formula; symmetry; system; functional; result
In3P2Sb; Cm; -; PET-MAD-S 1.6+D3(BJ) (machine-learned potential); heat of formation -0.26 eV per atom
Hg3Cd5S8; P3m1; -; hybrid DFT (HSE06); calculated VBM–CBM gap 1.25 eV
PtSr2TeO6; C2/m; -; DFT (r2SCAN); heat of formation -1.97 eV per atom
TaLiN2; I-42d; -; DFT (PBEsol); "minimum optical phonon frequency ω_min at the Γ point (imaginary modes negative) 174.4 cm⁻¹; ε_∞ (isotropic average) 6.291; n_avg (long-wavelength limit, mean over directions) 2.508; linear birefringence (e-ray index minus o-ray index) 0.279"
Au4RbKCs2Se4; Imm2; +1% uniaxial strain along [100]; HISS; calculated minimum vertical band gap 3.166 eV
GaCu2BS4; I-4; -; hybrid DFT (HSE06); calculated VBM–CBM gap 3.10 eV
BeHg3Te4; P-4m2; -; revTPSS; volume per atom 31.9 A^3/atom
YLa2Ag; P4/mmm; -; HSEsol; volume per atom 30.2 A^3/atom
NiCoGe2; Pmc21; -; hybrid DFT (HSE06); electronic density of states near the Fermi level (within about 0.2 eV) 0.134 states/eV per atom
In3Zn3Co3Zr2Hf; Imm2; +1% biaxial strain in the (001) plane; r2SCAN+SOC; volume per atom 16.1 A^3/atom
TlK2RbBr4; P2/m; +1.2% biaxial strain in the (001) plane; TASK; calculated minimum vertical band gap 5.916 eV
spinel Sc2ZnO4; -; -; HSE06+BSE; refractive index at λ = 589 nm from the Bethe–Salpeter equation 2.128